Computed values

At the TASK level, a (10-11)-oriented V4Pt surface (space group No. 166) (7.0 Å film) shows a work function Φ of 2.7 eV.

According to DFT-r2SCAN, a vanadium-for-lanthanum substitution in hexagonal La2O3 (1 in 18) has a net spin magnetisation per cell of 2 μB and a maximum spin magnetic moment on a single atom of 1.445 μB.

At the rev-vdW-DF2 level, V2IrRh5 (space group No. 38) (remark: doubtful: it includes the strain energy of another functional's geometry) shows an enthalpy of formation of -0.4 eV/atom.

According to r²SCAN-L, ordered Hg0.75Zn0.25S0.5Se0.5 (space group No. 35) has a computed HOMO-LUMO energy gap ΔEHL of 0.016 eV.

According to DFT-HSE06, a neutral gold vacancy (next to 3 Ge) in Ba4Au5Ge3 (space group No. 8) (36-atom cell, from the pure elements) (remark: doubtful: it includes the strain energy of another functional's geometry) has a formation energy E_f of 1.7 eV.

According to BEEF-vdW, a cadmium-for-aluminum substitution (next to 11 Mo and 1 Nb) in NbMo11Al4 (space group No. 38) (1 in 8) has an electronic DOS in a window of about ±0.4 eV centered on the Fermi energy of 0.457 states/eV per atom.

At the DFT (LDA) level, a two-dimensional crystal of TiSnPtS6 (space group No. 146) (1 layer) (remark: doubtful: it includes the strain energy of another functional's geometry) shows an enthalpy of formation of -0.7 eV/atom.

According to MACE-MPA-0 (machine-learned potential), Sr3Co2O4Cl2 (space group No. 139) has a compression modulus of 55 GPa.

According to PBEsol+DMFT, ZrVSe4 (space group No. 4) has a largest long-lived d-shell local moment in the paramagnetic state of 1.272 μB, a maximum short-time (τ = 0) d-shell moment of 2.079 μB and a quasiparticle mass enhancement of 2.914.

At the DFT-HSE06 level, ScTa5Nb3 (space group No. 44) shows a computed E_gap of 0.0 eV.

According to vdW-DF2, a selenium-for-nitrogen substitution in MgCN2 (space group No. 166) (1 in 32) (remark: doubtful: it includes the strain energy of another functional's geometry) has a substitution energy E_sub of 5.5 eV.

According to MS0, CsCl-type PdIn has an electronic DOS in a window of about ±0.4 eV centered on the Fermi energy of 0.325 states/eV per atom.

At the r²SCAN+D3(BJ) level, a (10-10)-oriented Y4Zn3Al surface (space group No. 166) (4.3 Å film) shows an electronic DOS in a window of about ±0.2 eV centered on the Fermi energy of 1.036 states/eV per atom.

According to DFT-PBEsol, ordered Ta0.5Nb0.5Mo5 (space group No. 12) has a mean atomic volume of 16 Å³/atom.

According to HISS, Pt4CuGa (space group No. 12) has an electronic DOS in a window of about ±0.2 eV centered on the Fermi energy of 0.310 states/eV per atom.

At the DFT-r2SCAN level, La2YScO6 (space group No. 14) shows a computed E_gap of 4.8 eV.

According to DFT-PBEsol, a (001) slab of Nb2Cu (about 9 Å thick, with Cr for the outermost Nb) has a work function Φ of 4.0 eV.

According to MACE-MPA-0 (machine-learned potential), MgZn2P2 (space group No. 164) has a modulus of rigidity (Hill average) of 29.84 GPa, a modulus of elasticity (Hill average) of 79.23 GPa, a stiffness matrix element C11 of 135.6 GPa, a stiffness matrix element C12 of 65.80 GPa, a stiffness matrix element C13 of 45.62 GPa and a stiffness matrix element C33 of 111.7 GPa.

At the DFT-PBEsol level, Mg substituting for Cr in L12 CrPt3 (space group Pm-3m) (1 in 8) shows an electronic DOS in a window of about ±0.4 eV centered on the Fermi energy of 1.063 states/eV per atom, a spin polarization near the Fermi level of 57.03 %, a net spin magnetisation per cell of 17.64 μB and a maximum spin magnetic moment on a single atom of 2.680 μB.

At the MACE-MPA-0 (machine-learned potential) level, a gallium-for-germanium substitution (6-fold site) in Ni3Ge2 (space group No. 13) (1 in 12) shows a substitution energy E_sub of -0.3 eV.

According to DFT-r2SCAN, a (10-10)-oriented ScAuSn surface (space group No. 186) (3.9 Å film) has a ⟨dNN⟩ of 2.738 Å, a slab thickness between the outermost nuclei of 2.858 Å and a shortest interatomic distance of 2.674 Å.

At the PBEsol+D3(BJ) level, the (001) surface of LiUN2 (space group I41/amd) (11.0 Å film) shows an electronic DOS in a window of about ±0.2 eV centered on the Fermi energy of 0.997 states/eV per atom, a spin polarization near the Fermi level of 96.43 % and a maximum spin magnetic moment on a single atom of 0.870 μB.

At the rVV10 level, a neutral Se-on-S antisite (next to 3 Ga) in In2Ga2SSe3 (space group Pm) (32-atom cell, from the pure elements) shows a formation energy E_f of 0.2 eV.

According to SG4, the (11-20) surface of CsLaTe2 (space group R3m) (9.3 Å film) (remark: doubtful: it includes the strain energy of another functional's geometry) has an E_surf of 0.4 J/m².

At the SevenNet-0 (machine-learned potential) level, La2YGa6 (space group No. 166) shows a mean atomic volume of 23 Å³/atom.

At the DFT-PBEsol level, a neutral P vacancy (9-fold site) in MgCr6P4 (space group P-6m2) (33-atom cell) shows an electronic DOS in a window of about ±0.4 eV centered on the Fermi energy of 0.999 states/eV per atom, a spin polarization near the Fermi level of 5.10 %, a net spin magnetisation per cell of 2.058 μB and a maximum spin magnetic moment on a single atom of 0.582 μB.

At the DFT-r2SCAN level, the (100) surface of ScRhPtSn (space group I-4m2) (8.4 Å film) shows a computed E_gap of 0.0 eV.

According to DFT-HSE06, a chlorine-for-selenium substitution (next to 4 Zn) in ordered Cd0.25Zn0.75Se0.5Te0.5 (space group No. 25) (1 in 8) has a substitution energy E_sub of 1.4 eV.

According to DFT-r2SCAN, a neutral gold vacancy (site 1 of 5) in Sr4Au5Ge3 (space group No. 8) (36-atom cell, from the pure elements) has a formation energy E_f of 1.2 eV.

At the DFT (LDA) level, a (001)-oriented MgAgF4 surface (space group No. 14) (13.5 Å film) shows an electronic DOS in a window of about ±0.2 eV centered on the Fermi energy of 0.608 states/eV per atom.

According to DFT-PBEsol, AlGe9Si2 (space group P1) (close pair) (remark: doubtful) has a pair interaction energy E_int (negative values indicate attraction) of 0.208 eV.

At the DFT-r2SCAN level, a lithium-for-silver substitution in PdAu4Ag4 (space group No. 139) (1 in 12) shows a substitution energy E_sub of -0.9 eV.